## amorphous InGaZnO4 generated with a cooling rate of 270 K/ps, H atom (neighbours Zn at 1.60 Å (which has 3 O), Zn at 1.76 Å (3 O); nearest O at 2.64 and 2.67 Å) at an O vacancy holding one H (charge -1; as H on metal; the missing O was bonded to 1 In, 1 Ga and 2 Zn; nearest metals Zn at 1.8 Å, In at 2.0 Å, Ga at 2.2 Å, Zn at 2.3 Å and In at 3.4 Å)
DFT-r2SCAN results
remark: such values missed their lab check, which had only other elements; a learned potential made the glass; it may ionize in a larger cell; metals trap two of the electrons, and in HSE06 such forms are almost never as stable as charge +1; includes a lasting rearrangement of the glass
²H quadrupolar coupling constant (C_Q): 0.048 MHz
electric field gradient asymmetry parameter: 0.81

## amorphous SiO2 with 4.1 OH per nm², carrying the product of O-H* + Ru(C6H6)(chd) → O-Ru(C6H6)(chd·H)*, reaction Ru(C6H6)(chd·H)* + H2 → RuH(C6H6)(chd·H)* + H* (with that H on an atom that held the fragment, and then RuC12H16 leaves to the gas), supercell area 1.45 nm², p_gas = 10 Pa
transition-state theory on HSE06-D3(BJ)//r²SCAN+rVV10 results
remark: not checked against measurements; a lower path may exist; one patch of a glass that a learned potential made; the precursor's own reaction is doubtful; the reference surface relaxed to a lower form; the slab has a lower form; with estimated vibrations
Arrhenius activation energy for reaction from the adsorbed state (250 °C): 0.68 eV
decadic logarithm of the rate coefficient in s⁻¹ for reaction out of the adsorbed state at 250 °C: 5.5
log10 of the rate constant of the reverse reaction in s⁻¹ at 250 °C: 5.2
log10 of the fraction of impinging molecules that react at 250 °C: -8.0